According to PBEsol, Ni at the Σ11 (113)[1-10] STGB in bcc Mo (one impurity atom per 0.99 nm²) (remark: the same calculation in r2SCAN missed its lab check) has an impurity segregation energy from substitutional solution in bulk molybdenum, energetically most favourable site (negative if bound) of -1.40 eV.